Calculated properties

ScPdGe (P-62m) by r2SCAN+rVV10 -> bulk modulus B_0 136 GPa
(111)-oriented cubic Nb4Al2C surface (Fd-3m) by r²SCAN -> F adsorption energy (r2SCAN) -2.716 eV
(20-25)-oriented rhombohedral Y2Co3Si surface (R-3m), no spin by GGA-PBEsol -> work function Φ 3.43 eV
Cs5Bi4 (C2/m) by r2SCAN+rVV10 -> bulk modulus B_0 13 GPa
tetragonal CoBe3 (P4/mmm) by r²SCAN -> shear modulus μ 103 GPa, Young's modulus 253 GPa
(11-1)-oriented monoclinic Cd2Ge2As3P surface (C2) by r²SCAN -> specific surface energy 0.61 J/m^2
(100)-oriented orthorhombic BeIn2GeN4 surface (Pmn21) by r2SCAN+rVV10 -> specific surface energy 1.73 J/m^2
Sr5Sb3 (P63/mcm) by r2SCAN+rVV10 -> shear modulus μ 23 GPa, Young's modulus 56 GPa
orthorhombic Ca5Ga6O14 (Cmc21), As interstitial defect by the study of a defect (r2SCAN, against HSE06's band edges) -> energy of formation of the defect with the Fermi energy at the gap centre, in the growth limit that favours it 1.98 eV, interstitial formation energy at mid-gap (elemental reference) 1.98 eV
Chevrel-phase SnMo6S8 by r²SCAN -> magnetization M 0.00 μB/atom
orthorhombic Zn2TiON2 (Cmc21) by r²SCAN -> formation energy -1.24 eV per atom
Ca2Pt2Sb (Immm) by r²SCAN -> formation energy -1.08 eV per atom
BaRh (Cmcm) by r²SCAN -> formation energy -0.22 eV per atom
tetragonal Ta4MoC4 (I4/m), compare: mixture by RPBE against the same mixture relaxed again -> energy above the competing-phase mixture (RPBE) -10 meV atom⁻¹
rhombohedral Y2Co3Al (R-3m) by r²SCAN -> atomic volume 16.8 Å³ per atom
double perovskite Ba2CaOsO6 by r²SCAN -> magnetization M 0.20 μB/atom
tetragonal Cu2GaAlTe4 (I-4) by r2SCAN+rVV10 -> bulk modulus B_0 58 GPa
V2SnC MAX phase, no spin by r²SCAN -> atomic volume 13.5 Å³ per atom
Bi4O3(BO3)2 (P21/c) by DD-RSH-CAM with spin-orbit coupling -> calculated E_gap 4.31 eV [lab value: band gap 3.02 eV]
tetragonal InGaSb2 (I-42d) by HSE -> calculated direct gap E_g^dir 0.47 eV [lab value: Ga0.5In0.5Sb (alloy, F-43m): band gap 0.34 eV]
cubic NaAu3Ge (Pa-3) by r²SCAN -> formation energy -0.25 eV per atom
triclinic Cu4Mo5O17 (P-1) by a fit to the RPA's screening (on r2SCAN's bands) -> inverse screening length 1.32 Å⁻¹
orthorhombic Hg2CdTe2S (Cmc21), neutral Hg monovacancy by r2SCAN+rVV10 -> net magnetic moment of the vacancy supercell relative to the pristine supercell 0.00 Bohr magnetons
Bi3Sb (R-3m) by r2SCAN+rVV10 -> ρ 8.99 g cm⁻³, signed distance to the hull of all other phases (positive above) 8 meV atom⁻¹, cohesive energy 2.61 eV per atom, total DOS at the Fermi energy 0.08 per eV per atom
orthorhombic Na2CdCl4 (Pbam) by r²SCAN -> magnetization M 0.00 μB/atom
rhombohedral Ni3Se8 (R-3) by OFR2 -> atomic volume 18.5 Å³ per atom
knebelite (MnFeSiO4), ion: Cu, by: interstitial, directions: 1 by a search for hops corrected in HSE06 (with a learned potential, which alone relaxed some or all structures) -> lowest barrier to long-range interstitial Cu migration with the HSE06 hybrid functional 1.181 eV
monoclinic Cs2Th3Te6 (C2/m) by r2SCAN+rVV10 -> magnetization M 0.00 μB/atom
rhombohedral CrTi3Te8 (R-3m) by r2SCAN+rVV10 -> exfoliation energy normalised by in-plane area 21.8 meV/Å²
(110)-oriented monoclinic Sn5S6 surface (C2/m) by r2SCAN+rVV10 -> work function Φ 4.60 eV
orthorhombic Dy2ThRu (Pnma) by r²SCAN -> shear modulus μ 30 GPa, Young's modulus 77 GPa
zinc blende MgSe by r2SCAN+rVV10 -> minimum energy separation to the next conduction band for states near the CBM 4.31 eV, minimum directional electron effective mass 0.22 mₑ, m*_e along the heaviest axis 0.22 mₑ, absolute CBM offset between spin channels 0.00 eV, interband spacing to the next-higher band at the electron band edge 4.47 eV, minimum splitting between the top two valence bands near the VBM 0.00 eV